An In atom (bonded to 6 O; 3.98 Å from the defect) at an O vacancy (charge +2; the missing O was bonded to 1 Ga and 2 Zn; nearest metals Zn at 1.9 Å, Zn at 2.0 Å, Ga at 2.2 Å, Zn at 3.3 Å and Ga at 3.5 Å) in low-density a-InGaZnO4 model with ρ = 5.24 g·cm⁻³ was studied in r²SCAN (remark: not checked against measurements; a learned potential made the glass; without the cell's charged background, about 0.2 eV higher per unit of positive charge; with the core hole its sign may differ), where its In 1s binding energy shift without final-state effects, relative to the In average in the defect-free film equals -0.19 eV and its initial-state ΔBE(In 1s) vs. the same atom without the defect equals 0.03 eV.